DFT results

TlAuS2 in Cmcm; rSCAN (remark: doubtful: it includes the strain energy of another functional's geometry); formation energy: -0.20 eV per atom